First-principles data

Crystal & Space group & Case & experiment & Theory & Remark & Formation energy [eV] \\
\hline
Cd3ZnS4 & P-43m & neutral Cd vacancy, 32-atom cell, from the pure elements & - & PBE & doubtful: it includes the strain energy of another functional's geometry & 3.55 \\
trigonal SnSi$_2$Ge$_3$ & P3m1 & neutral antisite Ge on the Sn sublattice (site 1 of 2), 48-atom host supercell, chemical potentials taken from the elemental phases & - & PBEsol & - & -0.27 \\
tetragonal TaGaBa$_2$O$_6$ & P4/mmm & neutral missing O atom (next to 1 Ga and 1 Ta), 30-atom host supercell, chemical potentials taken from the elemental phases & - & PBEsol & - & 5.47 \\
orthorhombic Al$_9$Nb$_2$Ta & Immm & neutral interstitial H atom, 36-atom host supercell, chemical potentials taken from the elemental phases & - & r2SCAN & - & 0.67 \\
W2SiGe & Pmm2 & neutral Si vacancy, 32-atom cell, from the pure elements & - & MACE-MPA-0 (machine-learned potential) & - & 2.47 \\
InGaN2 & P3m1 & neutral Ga interstitial, 48-atom cell, from the pure elements & - & PBEsol & - & 4.55 \\
monoclinic Al$_3$In$_2$As$_2$Sb$_3$ & Cm & neutral antisite Al on the In sublattice (next to 1 As and 3 Sb), 30-atom host supercell, chemical potentials taken from the elemental phases & - & PBE+D3 & doubtful: it includes the strain energy of another functional's geometry & -0.26 \\
monoclinic SnCdTe$_2$ & P2/m & neutral antisite Cd on the Te sublattice (site 2 of 4), 24-atom host supercell, chemical potentials taken from the elemental phases & - & PBE & - & 1.23 \\
MgCuP & Pnma & neutral Mg vacancy, 24-atom cell, from the pure elements & - & r²SCAN+rVV10 & doubtful: it includes the strain energy of another functional's geometry & 1.81 \\
trigonal ZnCdSSe & P3m1 & neutral antisite Cd on the Zn sublattice (next to 1 S and 3 Se), 32-atom host supercell, chemical potentials taken from the elemental phases & - & SCAN & doubtful: it includes the strain energy of another functional's geometry & 0.15 \\
rhombohedral Ga$_2$InScO$_6$ & R3 & neutral missing Ga atom (site 2 of 2), 40-atom host supercell, chemical potentials taken from the elemental phases & - & LDA & doubtful: it includes the strain energy of another functional's geometry & 9.38 \\
hexagonal W$_2$TaN$_3$ & P$\bar{6}$m2 & neutral missing W atom, 24-atom host supercell, chemical potentials taken from the elemental phases & - & r2SCAN & doubtful: it includes the strain energy of another functional's geometry & -2.02 \\
orthorhombic ordered PbS0.25Se0.25Te0.5 & Pmm2 & neutral S_Te defect (site 1 of 2), 32-atom cell, from the pure elements & - & PBE & doubtful: it includes the strain energy of another functional's geometry & -0.24 \\
6H-SiC & P6$_3$mc & neutral missing C atom (site 3 of 3), C-rich limit, 48-atom supercell & - & LAK & doubtful: it includes the strain energy of another functional's geometry & 5.05 \\
trigonal ordered CdS$_{0.5}$Se$_{0.5}$ & P3m1 & neutral native S interstitial, 36-atom host supercell, chemical potentials taken from the elemental phases & - & PBE+D3 & doubtful: it includes the strain energy of another functional's geometry & 1.00 \\
rhombohedral ordered W$_{0.5}$Mo$_{0.5}$S$_2$ & R3m & neutral interstitial Li atom, 24-atom host supercell, chemical potentials taken from the elemental phases & - & PBE+D3(BJ) & - & -0.60 \\
ScInSiGeO7 & P1 & neutral O interstitial, 33-atom cell, from the pure elements & - & r²SCAN+D3(BJ)-ATM & - & 1.53 \\
monoclinic Sn$_3$MgO$_4$ & P2$_1$/m & neutral missing O atom (site 1 of 4), 32-atom host supercell, chemical potentials taken from the elemental phases & - & LDA & doubtful: it includes the strain energy of another functional's geometry & 4.47 \\
hexagonal ScBC & P6$_3$/mmc & neutral native C interstitial, 24-atom host supercell, chemical potentials taken from the elemental phases & - & r2SCAN & - & 5.69 \\
monoclinic GeSi$_2$N$_4$ & Cc & neutral missing N atom (site 1 of 4), 28-atom host supercell, chemical potentials taken from the elemental phases & - & PBE & doubtful & 3.77 \\
trigonal CoIrRu & P3m1 & neutral antisite Ru on the Co sublattice, 27-atom host supercell, chemical potentials taken from the elemental phases & - & r2SCAN & doubtful: it includes the strain energy of another functional's geometry & 0.36 \\
cubic ordered Hf$_{0.25}$Ti$_{0.75}$N & Pm$\bar{3}$m & neutral interstitial O atom, 32-atom host supercell, chemical potentials taken from the elemental phases & - & LAK & doubtful: it includes the strain energy of another functional's geometry & 1.26 \\
Na2Cd3S4 & P-43m & neutral Na interstitial, 36-atom cell, from the pure elements & - & PBE & doubtful: it includes the strain energy of another functional's geometry & 0.06 \\
GeC & - & neutral antisite C on the Ge sublattice in a sheet, Ge-rich limit, 32-atom supercell & - & r2SCAN & - & -0.59 \\
kochkarite (Bi$_4$PbTe$_7$) & - & neutral antisite Pb on the Bi sublattice (site 1 of 2), 36-atom host supercell, chemical potentials taken from the elemental phases & - & PBE+D3(BJ) & doubtful & 0.28 \\
cubic AlLaLi$_2$ & Fm$\bar{3}$m & neutral missing La atom, 32-atom host supercell, chemical potentials taken from the elemental phases & - & optB88-vdW & doubtful: it includes the strain energy of another functional's geometry & 0.96 \\
orthorhombic ordered W$_{0.75}$Mo$_{0.25}$Si$_2$ & Cmmm & neutral missing W atom (site 2 of 2), 36-atom host supercell, chemical potentials taken from the elemental phases & - & PET-OMAD-S (machine-learned potential) & - & 3.37 \\
trigonal Co$_3$Ti$_3$Ge$_2$Si & P3 & neutral missing Ge atom (next to 6 Co and 3 Ti), 27-atom host supercell, chemical potentials taken from the elemental phases & - & PBEsol & - & 2.80 \\
tetragonal Si & I4$_1$/amd & neutral single vacancy, (001) biaxial strain ε = +1%, 32-atom cell, relative to the pure elements & Si (Fd-3m): vacancy formation energy = 3.6 eV (error 0.2 eV) & modified Tersoff (force field) & - & 3.51 \\
SnGe2Sb2Te6 & Cm & neutral Sb interstitial, 33-atom cell, from the pure elements & - & r²SCAN+rVV10 & doubtful: it includes the strain energy of another functional's geometry & 1.51 \\
monoclinic Ni$_3$PtSi$_4$ & Pm & neutral antisite Pt on the Ni sublattice (site 3 of 3), 32-atom host supercell, chemical potentials taken from the elemental phases & - & PBE & doubtful: it includes the strain energy of another functional's geometry & 0.09 \\
Be2ZnCd3Te6 & P1 & neutral Zn-on-Cd antisite (site 1 of 3), 36-atom cell, from the pure elements & - & PBEsol & - & -0.06 \\